DFT results

Experiment gives MgSe (zinc blende, F-43m) a band gap of 4.05 eV (300 K). G0W0 with spin-orbit coupling gives NiAs-type magnesium selenide a theoretical band gap Eg of 4.01 eV.
HSE06 predicts that Pb3TiO5 [P21] has a mean atomic volume of 18.9 Å^3/atom.
r²SCAN predicts that W₂Ta₅C₅ [No. 139] has a mean atomic volume of 12.0 Å^3/atom.
r²SCAN gives NbSnCrO₆ [No. 102] a total magnetic moment per atom of 0.00 Bohr magnetons per atom.
r²SCAN gives the (023) surface of BaLa2O4 [Cmcm] a surface formation energy of 0.83 J/m².
r²SCAN gives Be₂Nb₃ [No. 127] a compression modulus of 170 GPa.
HSEsol predicts that TlDy₁₅O₂₅ [No. 1] (remark: 4f levels left out) has a theoretical minimum direct energy gap of 4.30 eV and a theoretical fundamental gap including spin–orbit effects of 4.22 eV.
r²SCAN gives CuSb₂ [No. 58] a formation enthalpy of 0.09 eV per atom.
r²SCAN predicts that Zn₂Cu₇Os₉H₂ [No. 156] (spin polarisation off) has a mean atomic volume of 12.6 Å^3/atom.
r2SCAN+rVV10 gives Sc₆Ge₇Br [No. 59] an elongation of the equilibrium crystal shape of 1.15, a flatness of the Wulff construction of 7.75, a percentage of total facet area from the dominant form in the equilibrium morphology of 80 %, a surface energy weighted by Wulff facet area fractions of 0.32 J/m² and a sphericity of the Wulff shape of 0.49.
HSE06 gives ZnNH₂F [No. 19] a theoretical minimum direct energy gap of 5.52 eV.
r²SCAN predicts that LuGdCaO₄ [No. 62] has a maximum local magnetic moment of 6.86 μ_B, a magnetization of 0.00 T and an energy change from FM to the most stable non-FM ordering of -2 meV per magnetic atom.
r²SCAN gives Zn₇Ir₈B₂ [No. 139] a formation enthalpy of -0.18 eV per atom.
PBEsol gives Fe₄BaB₄ [No. 86] a crystal density of 6.87 g/cm^3, a ΔE vs. competing phases of 193 meV atom⁻¹ and an electronic DOS g(EF) of 0.46 per eV per atom.
BEEF-vdW, on RPBE's structures predicts that the (111) surface of fluorite-type PtAl2 [Fm-3m] has an adsorption energy ΔE_H calculated with the BEEF-vdW functional of 0.00 eV, a CO adsorption energy (BEEF-vdW) of -0.43 eV and a difference in adsorption energies (H minus CO) at the BEEF-vdW level of 0.42 eV.
r²SCAN predicts that FeBi₃Sr₂O₁₂ [No. 162] has a ΔE vs. competing phases of 46 meV atom⁻¹.
r²SCAN predicts that the (105) facet of Sc₂Cu₂Ba₃O₅Te₂ [No. 139] has an IP of 2.06 eV.
r²SCAN gives TiScLiO₄ [No. 91] a crystal density of 3.54 g/cm^3, a ΔE vs. competing phases of 46 meV atom⁻¹ and an energy of cohesion of 6.37 eV per atom.
r²SCAN predicts that ZnRh₂Co [No. 123] has a formation enthalpy of -0.23 eV per atom.
r²SCAN predicts that Cu₃PSe₂S₂ [No. 5] has a formation enthalpy of -0.28 eV per atom.
r2SCAN+rVV10 gives GeNb₂Te₄ [No. 12] a shear modulus of 30 GPa and a Young's modulus E of 78 GPa.
r2SCAN+rVV10 gives ordered RuTe₀.₂₅Se₁.₇₅ [No. 146] a ΔE vs. competing phases of 23 meV atom⁻¹.
r2SCAN+rVV10 gives the (110) facet of GaIrFeTi [No. 216] a work function φ of 4.73 eV.
r2SCAN+rVV10 predicts that HgScInSnS6 [I41md] has a total magnetic moment per atom of 0.00 Bohr magnetons per atom.